Within r²SCAN+rVV10, Na2GeS3 in No. 9 is found to have a magnetic moment per atom of 0.00 μB per atom.
Within r²SCAN+U, Co2PO5H in No. 9 is found to have a magnetic moment per atom of 0.00 μB per atom.
Within HSEsol, Ag2KI3 in No. 160 is found to have a magnetic moment per atom of 0.00 μB per atom.
Within r²SCAN+rVV10, CrBaO3 in No. 194 (remark: the magnetic order is undecided) is found to have a magnetic moment per atom of 0.40 μB per atom.